First-principles data

Be2Ga2V6O20·H2O [No. 1] by r2SCAN meta-GGA => bulk modulus K 12 GPa
TiCu3Te4 [No. 215] by r2SCAN+rVV10 => bulk modulus K 35 GPa
CuAg2AsO4 [No. 1] by r2SCAN meta-GGA => bulk modulus K 77 GPa
tantalum tetratelluride [No. 124] by r2SCAN+rVV10 => bulk modulus K 42 GPa
Bi3Mn2SbSeS7 [P21/m] by r2SCAN+rVV10 => bulk modulus K 40 GPa
ilmenite-type VMnO3 [No. 2] by r2SCAN+U => bulk modulus K 166 GPa
CsTh2AsP2 [P-3m1] by r2SCAN+rVV10 => bulk modulus K 54 GPa
Fe16Rb4GeAsTe14 [No. 8] by r2SCAN meta-GGA => bulk modulus K 21 GPa